First-principles data

| compound | space group | system | theory | remark | result |
|---|---|---|---|---|---|
| CuAsO$_{2}$ | P$\bar{1}$ | 2D sheet, layer number N = 1 | MACE-MPA-0+D3(BJ) (machine-learned potential) | - | formation energy from the elements -0.74 eV per atom |
| intermetallic Sc$_{5}$Ir$_{3}$ | P$\bar{1}$ | Ti$_{\mathrm{Sc}}$ (site 2 of 3), 1/20 substitution | MS-B86bl | doubtful: it includes the strain energy of another functional's geometry | substitution energy E$_{sub}$ 0.52 eV |